First-principles data

- tetragonal CuAgLa2 [P4/mmm]: HSE06 lowest optical phonon at the zone centre (negative if imaginary) 62.43 cm⁻¹
- orthorhombic CoNb2Si2 [Immm]: PBEsol lowest optical phonon at the zone centre (negative if imaginary) 126.4 cm⁻¹, electron-phonon coupling constant λ 0.339, electrons' mean free path at 300 K 4.868 nm
- tetragonal VAs [I41md]: LDA lowest optical phonon at the zone centre (negative if imaginary) 163.7 cm⁻¹
- NaLiAg2HfS4 [P-42m], +2% biaxial strain in the (001) plane, other dimensions held: PBEsol lowest optical phonon at the zone centre (negative if imaginary) 45.13 cm⁻¹, mean electronic relative permittivity 4.419, long-wavelength refractive index (mean over directions) 2.102, birefringence (extraordinary less ordinary index) -0.228